First-principles data

| Crystal | Case | Method | Remark | Bond length F-S [Å] | Height above the adsorbate-free surface's top heavy atom [Å] |
|---|---|---|---|---|---|
| adsorbate-free Co (0001) facet | F atom (in F2S; bonded to S; one of 2 alike) of reacted SF4 (split into F2S (on Co) and 2 × F (on Co)), 1.19 nm⁻² coverage | r²SCAN+rVV10 | other products may be lower | 1.65 | 2.9 |